Calculations on P-62m Pd2Si(0001) on P6/mmm LaCu2(0001) with r2SCAN+rVV10 yield a work of interfacial separation of 2.92 J/m^2, a smallest cross-interface atomic separation of 2.24 Å and a work function difference (Pd2Si minus LaCu2) of 0.348 eV. Calculations on ZrS2 (0001) on top of SrS2 (001), fit 2 with r2SCAN+rVV10 yield a work of interfacial separation of 0.199 J/m^2, a smallest cross-interface atomic separation of 3.28 Å and an interface dipole potential step ΔV of 0.222 eV.